Simulation summary

AsSbSeTe2, sheet
functional: rSCAN
CBM depth below vacuum: 4.34 eV

ZrSi₆C₇ (No. 160)
functional: PBE
hole effective mass m_h* harmonically averaged over directions: 0.925 m_e

Tm3Ni7B2 (P63/mmc)
functional: PBE
formation energy: -0.55 eV/atom

MoO₃, nanosheet, +1.5% equibiaxial in-plane strain
functional: rSCAN
computed E_gap: 2.17 eV